Computed values

Compound & Case & Theory & Remark & Centroid of the majority-spin V d resonance in the conduction band, measured from the valence band maximum [eV] & Lower band edge of the majority-channel V d resonance in the conduction band with respect to the VBM [eV] & top of the V d level in the majority-spin channel of the conduction band above the valence band maximum [eV] & Occupation of the majority-spin V d level in the conduction band [%] & Share on V of the majority-spin V d level in the conduction band [%] \\
\hline
HfS2 (P-3m1) with 11.1% of the Hf sites occupied by V (1.7×10²¹ cm⁻³) & bulk layered material, ordered neutral dopants, lattice constants fixed at pristine r2SCAN+rVV10 values, SOC neglected & LAK on r²SCAN+rVV10 geometries & not checked against measurements; the valence band edge is ill-defined & 2.47 & 2.31 & 2.87 & 0.0 & 40 \\